DFT (PBEsol) gives orthorhombic CaW2B6 (Immm) a modulus of elasticity in shear of 163 GPa and a tensile modulus of 397 GPa. DFT (r2SCAN) predicts that Zr2PbC MAX phase has a modulus of elasticity in shear of 77 GPa and a tensile modulus of 191 GPa. DFT (r2SCAN) predicts that Ca3YPt4 (I4/mmm) has a modulus of elasticity in shear of 35 GPa and a tensile modulus of 93 GPa. r2SCAN+rVV10 predicts that rhombohedral TlYTe2 (R-3m) has a modulus of elasticity in shear of 22 GPa and a tensile modulus of 55 GPa. DFT (r2SCAN) predicts that tetragonal Sc5Ni2Sb (I4/mcm) has a modulus of elasticity in shear of 24 GPa and a tensile modulus of 66 GPa. DFT (r2SCAN) predicts that monoclinic Ti(SeO3)2 (P2_1/c) has a modulus of elasticity in shear of 26 GPa and a tensile modulus of 66 GPa. DFT (r2SCAN) predicts that cubic YCo (Pm-3m) has a modulus of elasticity in shear of 49 GPa and a tensile modulus of 120 GPa. DFT (r2SCAN) gives alpha-Nb2C (Pnma) a modulus of elasticity in shear of 127 GPa and a tensile modulus of 323 GPa. DFT (PBEsol) predicts that monoclinic GeMoO4 (C2/m) has a modulus of elasticity in shear of 123 GPa and a tensile modulus of 317 GPa. DFT (r2SCAN) predicts that rhombohedral FeAlO3 (R-3) has a modulus of elasticity in shear of 112 GPa and a tensile modulus of 288 GPa. r2SCAN+rVV10 gives CaMgBi2 (P4/nmm) a modulus of elasticity in shear of 24 GPa and a tensile modulus of 59 GPa. DFT (r2SCAN) predicts that rhombohedral La2Ni5Cu12 (R-3m) has a modulus of elasticity in shear of 57 GPa and a tensile modulus of 149 GPa. DFT (r2SCAN) gives Sc4S (R-3m) a modulus of elasticity in shear of 36 GPa and a tensile modulus of 92 GPa. r2SCAN+rVV10 predicts that Ba4Sn2Bi5 (P2/m) has a modulus of elasticity in shear of 17 GPa and a tensile modulus of 45 GPa. DFT (r2SCAN) gives rhombohedral ordered ScSe0.8S0.2 (R-3m) a modulus of elasticity in shear of 49 GPa and a tensile modulus of 125 GPa. r2SCAN+rVV10 gives rhombohedral MgAl2Se4 (R-3m) a modulus of elasticity in shear of 20 GPa and a tensile modulus of 51 GPa.